First-principles data

Task: estimate the r²SCAN+U ΔSCF (by force constants at a structure that a learned potential relaxed and DFT didn't) result for NaLiSe (space group P6$_{3}$/mmc).
Answer: width of Eu²⁺'s emission band at 300 K 195 meV

Q: What does HSE06 give for LuOF (space group R-3m)?
A: The calculated least direct gap is 6.95 eV.

Task: estimate the r2SCAN result for KSbO3 (space group R-3).
Answer: mean surface energy of the equilibrium shape 0.49 J/m², share of the equilibrium shape on its main form of face 51 %, flatness of the equilibrium shape 2.43, elongation of the equilibrium shape 1, sphericity of the equilibrium shape 0.81 and formation energy of a 5 nm particle -1.711 eV per atom

Task: estimate the DFT code (PBEsol) result for 20 nm of Si with 1×10²¹ cm⁻³ P on 1×10¹⁸ cm⁻³ B, after 0.0054 s at 1250 °C with 0.4 times the interstitials.
Answer: drive-in 6.57 nm, sheet resistance 211 Ω/sq, slope at the junction 0.706 nm/decade and active dopant at the surface 41.8 10¹⁹ cm⁻³

Q: What does r2SCAN give for K$_{2}$Pd$_{3}$Sb (space group R-3m)?
A: The density is 6.66 g/cm³, the energy above competing phases is -22 meV/atom, the cohesive energy is 3.13 eV/atom and the states at Fermi level is 0.25 per eV per atom.

Q: What does r2SCAN give for a Zr$_{2}$Ir$_{6}$Pt$_{7}$Al$_{5}$(115) slab (space group P4/mmm)?
A: The surface energy is 2.12 J/m².

Task: estimate the r²SCAN+rVV10 result for BaAlGeH (space group P3m1).
Answer: formation energy -0.66 eV per atom

Q: What does r²SCAN+rVV10 give for RhB (space group P-6m2)?
A: The magnetic moment is 0.00 μB per atom.

Q: What does r2SCAN give for SrZrGe2O7 (space group C2)?
A: The density is 4.72 g/cm³, the energy above competing phases is 12 meV/atom and the cohesive energy is 5.86 eV/atom.

Task: estimate the r2SCAN result for Ca$_{3}$(CN$_{2}$)S$_{2}$ (space group C2/m).
Answer: magnetic moment 0.00 μB per atom

Q: What does PBE give for a CsCl-type LaTl(210) slab?
A: The work function is 3.09 eV.

Q: What does r2SCAN give for LaCoNi2 (space group R-3m)?
A: The volume is 15.3 Å³ per atom.

Q: What does VASP (PBEsol with hybrid band edges) give for SnS, doped with 10^18.1 cm⁻³ Na, grown at 350 °C with anion share 1 and 10^−4 bar of hydrogen, annealed at 350 °C (remark: hydrogen from H2 or its compound with the anion, whichever gives it the lower chemical potential)?
A: The log10 of the holes per cm³ is 18.65, the log10 of the solubility per cm³ is 19.86 and the supersaturation is -0.395 eV.

Q: What does r²SCAN+rVV10 give for a GeClF$_{3}$(11-20) slab (space group R3m) (against: InP)?
A: The ionisation energy by the slab's functional is 8.97 eV and the electron affinity by the slab's functional is 3.75 eV.

Q: What does r²SCAN+rVV10 give for ZnTiN$_{2}$ (space group Pmc2$_{1}$)?
A: The magnetic moment is 0.00 μB per atom.

Q: What does r²SCAN, against HSE06's band edges give for interstitial H in Al3As2P (space group Cmc21)?
A: The defect's donor level, below the conduction-band bottom is 1.53 eV, the interstitial hydrogen's acceptor level above the valence-band top is 0.96 eV and the defect's deepest level, from the nearer band edge is 0.96 eV.

Q: What does r2SCAN give for CoPt4CuAl2 (space group Amm2)?
A: The calculated band gap is 0.00 eV.

Q: What does r2SCAN give for a Ca$_{2}$LaMg$_{4}$Ge$_{4}$(011) slab (space group Immm)?
A: The surface energy is 0.68 J/m².

Q: What does r²SCAN+rVV10 give for an InCl(211) slab (space group P4/nmm)?
A: The surface energy is 0.25 J/m².

Task: estimate the r2SCAN result for SrGa$_{2}$S$_{4}$ (space group Cccm).
Answer: magnetic moment 0.00 μB per atom

Task: estimate the r2SCAN result for a Nb$_{3}$Ru$_{2}$CuSn$_{3}$(010) slab (space group Imm2).
Answer: surface energy 1.87 J/m²

Q: What does r2SCAN give for H|Si2Ge1|H at +2% strain with 12×10¹² electrons per cm²?
A: The Stark shift of the gap is -95 meV and the capacitance-equivalent thickness is 1.71 nm.

Task: estimate the VASP (PBE, initial state) result for the silicon dimer terminated by HO– (left) and –CH$_{3}$ (right).
Answer: Si 2p shift of the right atom 0.00 eV

Task: estimate the r2SCAN result for Pt$_{6}$In$_{2}$Sn$_{2}$B (space group R-3m).
Answer: volume 18.5 Å³ per atom